First-principles data

compound; functional; result
Cl in place of one W atom 3.1 Å below the W(100) surface; rev-vdW-DF2; "height of Cl above the clean surface's top atoms -3.58 Å; displacement of Cl from the lattice site 0.51 Å; distance from Cl to the nearest W 2.48 Å; Bader charge of Cl -0.73 e; largest displacement of a host atom 0.08 Å"
Cl in place of one Cu atom 2.1 Å below the Cu(111) surface; rev-vdW-DF2; "height of Cl above the clean surface's top atoms -2.08 Å; displacement of Cl from the lattice site 0.02 Å; distance from Cl to the nearest Cu 2.59 Å; Bader charge of Cl -0.55 e; largest displacement of a host atom 0.21 Å"